Computed values

## MgZn2-type W2Ni3Si
SevenNet-l3i5 (machine-learned potential) results
energy of formation: -0.3 eV/atom

## ordered Ge0.5Si0.5O2 in Pc, monoclinic, (010) face, thickness t = 10.2 Å
PBE+D3 results
electron affinity: 4.7 eV

## lanthanum yttrium oxide in C2/m, monoclinic, (001) face, thickness t = 22.9 Å
HSE06 results
ionization energy: 5.8 eV

## ordered Bi2Se0.5S2.5 in P21/m, monoclinic
r²SCAN results
theoretical band gap: 1.6 eV